We ran HSE on Zr3C2P in P63/mmc and found that its mean density of states in a window of roughly ±0.4 eV centred on EF is 0.207 states/eV per atom.
We ran HSE on Ba10CaLa in I4/mmm (+2% (100) biaxial strain, out-of-plane dimension fixed) and found that its mean density of states in a window of roughly ±0.4 eV centred on EF is 1.318 states/eV per atom, its total energy per atom referenced to zero strain is 3.374 meV/atom and its average in-plane normal stress (+ tensile, − compressive) is 0.410 GPa.
When V2S in P4/nmm is calculated with vdW-DF3-opt1, the mean density of states in a window of roughly ±0.4 eV centred on EF is 0.727 states/eV per atom.
When Ta2Ru in Fmmm is calculated with HISS, the mean density of states in a window of roughly ±0.4 eV centred on EF is 0.488 states/eV per atom.
We ran vdW-DF-C09 on TaVSe5 in P-1 and found that its mean density of states in a window of roughly ±0.4 eV centred on EF is 0.589 states/eV per atom.
We ran r²SCAN on BaSrMg4Ag6 in P6/mmm and found that its mean density of states in a window of roughly ±0.4 eV centred on EF is 0.444 states/eV per atom, its highest Γ-point phonon frequency of the simulation cell is 254.4 cm^-1 and its enthalpy of mixing ΔH_mix from the P6/mmm end members SrMg2Ag3 and BaMg2Ag3 is -1.049 meV/atom.
When Ta4Nb3 in P6/mmm is calculated with TPSS, the mean density of states in a window of roughly ±0.4 eV centred on EF is 0.983 states/eV per atom.
We ran r2SCAN+rVV10 on MoCo3 in Pm-3m and found that its mean density of states in a window of roughly ±0.4 eV centred on EF is 0.739 states/eV per atom, its spin polarization around the Fermi energy is 14.28 % and its maximum local spin moment is 0.519 μ_B.
We ran LAK on W8Al3B in P422 and found that its mean density of states in a window of roughly ±0.4 eV centred on EF is 0.544 states/eV per atom.
When MnPd3 in R-3m is calculated with r2SCAN+rVV10, the mean density of states in a window of roughly ±0.4 eV centred on EF is 0.741 states/eV per atom, the spin polarization around the Fermi energy is -20.79 % and the maximum local spin moment is 4.225 μ_B. When MnPd3 (tetragonal, I4/mmm) is measured, the ordered moment is 4.1 μB (for Mn, 77 K).
When V3Co2Ir in C2/m is calculated with HSE, the mean density of states in a window of roughly ±0.4 eV centred on EF is 0.758 states/eV per atom, the highest Γ-point phonon frequency of the simulation cell is 291.9 cm^-1 and the enthalpy of mixing ΔH_mix from the P4/mmm end members VIr and VCo is -12.05 meV/atom.
We ran r2SCAN+D3(BJ) on Ti2SSeTe2 in P3m1 (using the Hf2SSeTe2 cell parameters) and found that its mean density of states in a window of roughly ±0.4 eV centred on EF is 0.595 states/eV per atom.
When BaSr2Sc3Sn3H3 in R32 is calculated with rSCAN, the mean density of states in a window of roughly ±0.4 eV centred on EF is 0.395 states/eV per atom.
When Ga3AlNSbAs2 in Pm is calculated with r²SCAN, the mean density of states in a window of roughly ±0.4 eV centred on EF is 0.087 states/eV per atom, the highest Γ-point phonon frequency of the simulation cell is 527.7 cm^-1 and the enthalpy of mixing ΔH_mix from the Pm end members Ga3AlNAs3 and Ga3AlNSb3 is 25.43 meV/atom.
We ran MS0 on NbCuNi6 in Cmmm and found that its mean density of states in a window of roughly ±0.4 eV centred on EF is 1.174 states/eV per atom and its enthalpy of mixing ΔH_mix from the I4/mmm end members NbNi3 and CuNi3 is 89.09 meV/atom.
We ran BEEF-vdW on PbSi7C2Ge6 in Imm2 (uniaxial strain ∥ [001]: -0.8%) and found that its mean density of states in a window of roughly ±0.4 eV centred on EF is 0.210 states/eV per atom.
When Zr3Sc3Ru2Au4 in I4/mmm is calculated with HISS, the mean density of states in a window of roughly ±0.4 eV centred on EF is 0.411 states/eV per atom.
We ran HSE on ZrTi2ZnIn2 in I4/mmm and found that its mean density of states in a window of roughly ±0.4 eV centred on EF is 0.610 states/eV per atom.
When Ga2Al3O8 in C2/m is calculated with HSE, the mean density of states in a window of roughly ±0.4 eV centred on EF is 0.285 states/eV per atom.
We ran r2SCAN-L on MgAl in Pmmm and found that its mean density of states in a window of roughly ±0.4 eV centred on EF is 0.403 states/eV per atom.
When Pd8NiPt in Cmmm is calculated with GGA-PBEsol, the mean density of states in a window of roughly ±0.4 eV centred on EF is 1.597 states/eV per atom, the spin polarization around the Fermi energy is -19.24 %, the VRH shear modulus G is 65.79 GPa, the Young's modulus (Voigt–Reuss–Hill average) is 178.9 GPa, the highest Γ-point phonon frequency of the simulation cell is 231.2 cm^-1 and the maximum local spin moment is 0.887 μ_B.
When Ba4MgZn3Ge4 in I-42m is calculated with HSE, the mean density of states in a window of roughly ±0.4 eV centred on EF is 0.113 states/eV per atom.
We ran HISS+SOC on In6P3SbAs2 in C2/m and found that its mean density of states in a window of roughly ±0.4 eV centred on EF is 0.354 states/eV per atom.
When Ru4Zn3NiP4 in P-43m is calculated with BEEF-vdW (remark: doubtful), the mean density of states in a window of roughly ±0.4 eV centred on EF is 0.584 states/eV per atom.